Task: estimate the DFT (PBEsol) result for a (001) slab of rock-salt SrPo (film thickness 16.9 Å).
Answer: CBM depth below vacuum 2.82 eV

Task: estimate the HISS result for an isolated sheet of MnPdO4 (space group C2/m) (2-layer-thick film) (remark: not the ground state).
Answer: CBM depth below vacuum 6.27 eV